Calculated properties

Formula  Symmetry  System  Method  Result
(100) tetragonal Mg₂Pd surface  #140  9.5 Å thick  HSE06  density of states within about 0.2 eV of the Fermi level 0.350 states/eV per atom
β-Si3N4  P63/m  Ir substituting for Si, 1 in 18  r2SCAN+SOC  net spin moment of the cell 0.930 μB; largest spin moment on one atom 0.521 μB; largest orbital moment on one atom, in size 0.021 μB
RbK2BiI6  R3  Sn substituting for Bi, 1 in 4  HSE06  calculated widest gap near the Fermi level 2.074 eV; calculated gap between filled and empty levels 0.602 eV; net spin moment of the cell 1 μB; largest spin moment on one atom 0.222 μB
TaNbP2  Pc  -  MACE-MPA-0 (machine-learned potential)  lowest optical phonon at the zone centre (negative if imaginary) 97.81 cm⁻¹
In2Sb2Te5S  Cm  -  r2SCAN+D3(BJ)  energy of formation -0.3 eV per atom
Co2Ni  I4/mmm  -  optPBE-vdW  density of states within about 0.2 eV of the Fermi level 1.111 states/eV per atom; mean Fermi velocity 3.022 10⁵ m/s; spin polarisation near the Fermi level -73.38 %; largest spin moment on one atom 1.576 μB
LiH2N  -  sheet  LAK  ionization potential 4.7 eV
rhombohedral NiCu₂Al₂  #160  Ga at the Al position (next to 6 Al and 6 Cu), sublattice concentration 1/14  GGA-PBEsol  substitution energy 0.1 eV